formula, space group, functional, energy of formation [eV per atom]
orthorhombic Sr₂CuAg, "Amm2, no. 38", DFT (r2SCAN), -0.15
Y3Mg3Ir2Au, P-62m, DFT (r2SCAN), -0.71
C4HN5, P21/c, r2SCAN+rVV10, 0.38
La2MgZn3In4, P-4m2, DFT (r2SCAN), -0.48
monoclinic Na₂MgIrO₄, "P2/m, no. 10", DFT (r2SCAN), -1.77
monoclinic Pb₂Mn(BO₃)₂, "C2/m, no. 12", r2SCAN+U, -2.09
monoclinic Eu₂MgReO₆, "P2₁/c, no. 14", DFT (r2SCAN), -2.77
Ga2SnBi2, I4/mmm, r2SCAN+rVV10, 0.18
CsK2InO3, C2/m, DFT (r2SCAN), -1.54
rhombohedral BaZnFe₆O₁₁, "R3̄m, no. 166", r2SCAN+U, -1.87
Tl3Tb2HoSe6, C2/m, r2SCAN+rVV10, -1.61
La2MgAlTe5, Cmc21, r2SCAN+rVV10, -1.29